Computed values

When Tl2Na2TiTe4 (C222) is calculated with r²SCAN, the heat of formation is -0.70 eV/atom.
We ran SG4 on Cu2ZrS3 (C2/m) and found that its heat of formation is -0.88 eV/atom.